Calculated properties

[DFT (r2SCAN)] Ti4TaC4 (C2/m), face: (3 1 -2), rich: C: γ_(31−2) (most stable termination, C-rich limit) = 2.00 J m⁻², work function Φ of the lowest-energy (31−2) surface termination at the C-rich limit = 3.79 eV